Calculated properties

Task: estimate the r2SCAN result for Ag6SbAsO8 (P23, no. 195) (remark: doubtful: the cell and its end members may not have kept one structure).
Answer: Ag3AsO4–Ag3SbO4 mixing energy (P-43n endmembers as reference) 4.524 meV/atom